Simulation summary

formula; system; method; remark; ⁹¹Zr principal hyperfine coupling constant of smallest magnitude [MHz]; ⁹¹Zr principal hyperfine coupling constant of intermediate magnitude [MHz]; ⁹¹Zr principal hyperfine coupling constant of largest magnitude [MHz]
baddeleyite (ZrO₂); N_O-V_O complex, charge 0, spin 1/2, on the O site with 4 Zr at a mean 2.21 Å and the O site with 3 Zr at a mean 2.09 Å, about C1 symmetry, nucleus: Zr with 7 O at 2.06 to 2.28 Å, 3.39 Å from the atom with the most spin; HSE06 hybrid DFT; "hardly checked against measurements for such a metal; much of the isotropic part may be the PAW potential's error; the isotropic part is numerically unsure by about 3 MHz; the orbital term is left out, and may be large; the isotropic part lacks core polarization"; -8.04; -8.76; -9.70